DFT results

crystal  system  method  remark  energy change on incorporation (negative if favorable) [eV]
clean strained Si(001)-(2×1), ε∥ = −3.0%  reaction Pb (adatom) + Si (top layer) → Pb (top layer) + Si (adatom) (incorporation of an adatom), 2.22 nm² supercell  RPBE//r²SCAN+rVV10  not checked against measurements  0.47
bare GaP(110) surface  reaction Mg (adatom) + Ga (top layer) → Mg (top layer) + Ga (adatom) (incorporation of an adatom), 1.25 nm² supercell  HSE06-D3(BJ)//r²SCAN+rVV10  not checked against measurements  -0.39